Within r2SCAN, ZnGa6Al in C2/m is found to have a theoretical E_gap of 0.00 eV.

C18H18FNO in P-1 was studied in r²SCAN+rVV10, where its theoretical E_gap equals 3.25 eV.

C₁₆H₁₆CdN₆O₈ in P-1, #2 was studied in HSE06, where its theoretical E_gap equals 4.29 eV.

Within HSE06, Fr₂U₃S₆ in C2/m, #12 is found to have a theoretical E_gap of 0.39 eV.

RaCa₂As₂ in P-3m1, #164 was studied in HSE06, where its theoretical E_gap equals 2.12 eV.

C12H8ClNO2S2 in P-1 was studied in HSE06, where its theoretical E_gap equals 2.45 eV.

Tl₃AsO₄ in P6₃, #173 was studied in HSE06, where its theoretical E_gap equals 3.38 eV.

RbMgFeF₆ in Imma, #74 was studied in HSE06, where its theoretical E_gap equals 5.15 eV.

C₁₀H₄Cl₅NO₂S in P-1, #2 was studied in r²SCAN+rVV10, where its theoretical E_gap equals 2.33 eV.

C₁₅H₂₀Cl₂N₂Ru in P-1, #2 was studied in r²SCAN+rVV10, where its theoretical E_gap equals 2.50 eV.

Within r²SCAN+rVV10, NaAu(CN3S2)2·3H2O in P-1 is found to have a theoretical E_gap of 2.10 eV.

Within HSE06, YInTe2 in C2/m is found to have a theoretical E_gap of 1.05 eV.